When cubic mercury(II) telluride (F-43m, cubic) is calculated with DFT-r2SCAN, the formation energy is -0.20 eV/atom. Measurements on it find a formation enthalpy of -33.89 kJ/mol.

When Bi4GeS7 (C2/m) is calculated with DFT-HSE06, the calculated least direct gap is 1.43 eV.

When a ZrCoGa(30-32) slab (P-62m, hexagonal) is calculated with DFT-r2SCAN, the work function is 4.05 eV.

We ran DFT-r2SCAN on a neutral Cu vacancy in Cu2GaAlSe2S2 (C2) (Cu-rich) and found that its formation energy is 0.43 eV.